DFT-PBEsol predicts that orthorhombic CoMn$_7$B$_4$ (Amm2, no. 38) (remark: doubtful) has a density of states N(E) averaged over approximately E$_F$ ± 0.4 eV of 1.007 states/eV per atom, a spin polarization near E$_F$ of 17.61 % and a maximum local spin moment of 1.009 μ_B.
DFT-r2SCAN gives C4H4As8 (P21/c) (at 4 GPa) an average volume per atom of 15.4 A^3/atom.
DFT-r2SCAN predicts that orthorhombic PbMgSn$_3$Se$_2$Te$_3$ (Amm2, no. 38) (biaxially strained by -1% in the (001) plane) has an a of 6.146 Å, a lattice parameter b of 6.148 Å, a lattice parameter c of 31.16 Å, a calculated density of 6.365 g/cm^3, an average nearest-neighbor distance of 2.942 Å and a distance from tin to the closest atom in its first coordination shell of 2.834 Å.
PET-OMat-S (machine-learned potential) gives trigonal CoRu (P-3m1, no. 164) (remark: doubtful: the cell is unstable against strain in DFT) an elastic stiffness coefficient c$_{11}$ of 342.2 GPa, an elastic stiffness coefficient c$_{12}$ of 174.2 GPa, an elastic stiffness coefficient c$_{13}$ of 121.2 GPa, an elastic stiffness coefficient c$_{33}$ of 416.8 GPa and an elastic stiffness coefficient c$_{44}$ of 21.60 GPa.